We ran DFT-PBEsol on Cd5SSe2Te2 (R3m) and found that its mean density of states in a window of roughly ±0.2 eV centred on EF is 0.219 states/eV per atom, its Voigt–Reuss–Hill shear modulus is 26.10 GPa, its Young's modulus E in the Hill approximation is 69.20 GPa, its ν_VRH is 0.326, its polycrystalline longitudinal elastic wave velocity vl is 3.770 km/s and its polycrystalline shear wave velocity is 1.917 km/s.

We ran DFT-PBEsol on AuCuCa2O4 (P4/mmm) and found that its volume per atom is 13.8 A^3/atom.

When ZnIr2V (P4/mmm) (under biaxial strain of +2% in the (001) plane) is calculated with vdW-DF-C09, the theoretical E_gap is 0.00 eV.

When SnSi7 (P3m1) (-2.4% axial strain along [1-100] at fixed cross-section) is calculated with DFT-r2SCAN, the average distance from each atom to its closest neighbor is 2.368 angstrom, the minimum first-shell distance around Si is 2.339 angstrom and the longest Si bond length in the first coordination shell is 2.583 angstrom.

When SnPbSSe (R3m) is calculated with TASK (remark: doubtful), the effective mass of electrons is 0.17 m_e.

When Pd2NiNb3Ti6 (Cmmm) is calculated with DFT-r2SCAN, the ΔHf is -0.27 eV per atom.

We ran PBEsol+DMFT on CuBeF4 (P21/c) and found that its largest screened d-shell local moment in the paramagnetic phase is 0.972 μ_B and its max. instantaneous d moment is 0.987 μ_B.

We ran HISS on RhW2Ta3 (P4/mmm) and found that its mean density of states in a window of roughly ±0.4 eV centred on EF is 0.457 states/eV per atom.

We ran SCAN+rVV10 on Li2KF3 (Immm) (under biaxial strain of +0.8% in the (010) plane) and found that its theoretical E_gap is 7.92 eV.

We ran DFT-PBEsol on Zn2Cd2SeTe3 (Pmm2) (remark: doubtful) and found that its directionally averaged hole effective mass (harmonic mean) is 0.154 m_e.

When NbTa2ZrSi2 (Cm) is calculated with DFT-r2SCAN (remark: doubtful), the free-carrier plasma energy averaged over all directions is 3.962 eV.

When NaSnGaF6 (P312) is calculated with DFT-r2SCAN, the ΔHf is -2.74 eV per atom.

When Cu4IrNb (F-43m) is calculated with DFT-PBEsol (remark: doubtful), the electron-phonon coupling constant λ is 0.107 and the average distance an electron travels between collisions at 300 K is 15.71 nm.

When GaCoFeHf (F-43m) is calculated with mBEEF, the ΔHf is -0.48 eV per atom.

When LaPdAgGa2 (I-4m2) is calculated with DFT-r2SCAN, the volume per atom is 20.4 A^3/atom.

When BiMgTlBr6 (P312) is calculated with AM05, the directionally averaged hole effective mass (harmonic mean) is 1.557 m_e.